{"formula": "KAuO", "sg": "Cmcm", "xc": "r2SCAN+rVV10", "volume [Å³/atom]": 21}
{"formula": "Rb2Cd2O3", "sg": "P21/c", "xc": "r2SCAN+rVV10", "density [g/cm³]": 5.52, "energy above competing phases [meV/atom]": 2, "cohesive energy [eV/atom]": 3.14}
{"formula": "Na3AsF6", "sg": "C2/m", "xc": "r2SCAN, of the electrons alone", "refractive index": 1.411, "birefringence": 0.040}
{"formula": "RbCuHfS3", "sg": "Cmcm", "xc": "PBE", "volume [Å³/atom]": 23}
{"formula": "Li4CuZnO4", "sg": "Pmm2", "xc": "r²SCAN", "volume [Å³/atom]": 9}
{"formula": "NaCuS", "sg": "P4/nmm", "xc": "r2SCAN+rVV10, from the elastic constants", "longitudinal sound speed of a polycrystal [km/s]": 4.96, "shear sound speed of a polycrystal [km/s]": 2.75, "Debye temperature from the elastic constants [K]": 358}
{"formula": "Ti5Ga3", "sg": "P63/mcm", "xc": "r²SCAN", "net magnetic moment [μB/atom]": 0.2}
{"formula": "HP-potassium triborate", "xc": "r2SCAN+rVV10", "calculated band gap [eV]": 6.7}
{"formula": "Ce2Au2ZnGe", "sg": "Pmc21", "xc": "r²SCAN", "net magnetic moment [μB/atom]": 0.4}
{"formula": "LaRe2Ru2Si2", "sg": "Cmmm", "case": "no spin", "xc": "r²SCAN", "bulk modulus [GPa]": 184}
{"formula": "Ti3SbH", "sg": "P63/mmc", "xc": "r²SCAN", "net magnetic moment [μB/atom]": 0.4}
{"formula": "RhPdBi4", "sg": "P4/mmm", "xc": "r²SCAN", "density [g/cm³]": 11.62, "energy above competing phases [meV/atom]": 75, "cohesive energy [eV/atom]": 3.25, "states at Fermi level [per eV per atom]": 0.26}
{"formula": "ordered LiTa0.5Nb0.5O2", "sg": "P-6m2", "xc": "r²SCAN", "volume [Å³/atom]": 10}
{"formula": "Li2ReBr6", "sg": "P-31m", "xc": "r2SCAN+rVV10", "net magnetic moment [μB/atom]": 0.0}
{"formula": "Cl2·2H2O", "sg": "P21/c", "xc": "r2SCAN+D4", "volume [Å³/atom]": 12}
{"formula": "CsFeSiO4", "sg": "F-43m", "xc": "PBE", "formation energy [eV/atom]": -2.1}